DFT results

Calculations on ZnCdAsI (space group #156) with revPBE+D3(BJ) yield a calculated band gap of 0.30 eV.

Calculations on alpha-CsCl (space group Pm-3m) (+0.5% biaxial strain in the (001) plane) with PBEsol+SOC yield a calculated band gap of 4.71 eV. When unstrained CsCl (Pm-3m) is measured, the band gap is 8.3 eV.

With r²SCAN+rVV10, we obtain for SnGe₂N₄ (space group #74) a calculated band gap of 1.23 eV.

With LDA (VWN), we obtain for hexagonal boron nitride a calculated band gap of 3.39 eV. When it is measured, the band gap is 5.8 eV (hexagonal, direct).

Calculations on a 2D slab of PtPdSe₂S₂ (uniaxial ε = +2.25% along the shortest lattice translation) with DFT (PBEsol) yield a calculated band gap of 1.09 eV.

With LAK, we obtain for Tl₂Hf₃Mg₃ (space group #38) a calculated band gap of 0.00 eV.

Calculations on AuFeSe2 (space group Amm2) with hybrid DFT (HSE06) yield a calculated band gap of 0.00 eV.

Calculations on TaAlLiP₃ (space group #40) (shear strain of +3% between the [001] and [010] directions) with DFT (PBEsol) yield a calculated band gap of 0.00 eV.

Calculations on SiBr3 (space group C2/m) with HSE06@PBE yield a calculated band gap of 5.11 eV.

Calculations on Ag3Cu2NiPb2 (space group Amm2) (on the lattice of Ag3Cu2NiSn2) with DFT (PBEsol) yield a calculated band gap of 0.00 eV.

With DFT (PBE), we obtain for PdTi (space group #166) a calculated band gap of 0.00 eV.

Calculations on Mo₃WS₄Se₄ (space group #6) ((001) plane strained biaxially by -1%) with HSE06@PBE yield a calculated band gap of 1.34 eV.

With DFT (PBEsol), we obtain for VNb₂Ta₃N₆ (space group #174) (under uniaxial strain of -1% in the [0001] direction) a calculated band gap of 0.00 eV.

Calculations on antifluorite sodium selenide (space group #225) ((110) plane strained biaxially by -1%) with GW (G0W0 from PBE) yield a calculated band gap of 3.57 eV.

With DFT (PBEsol), we obtain for TiLi₈O₆ (space group #148) a calculated band gap of 3.34 eV.

Calculations on Sn2GeSiO8 (space group Cmm2) (-4.5% uniaxial strain along [001]) with rSCAN yield a calculated band gap of 2.57 eV.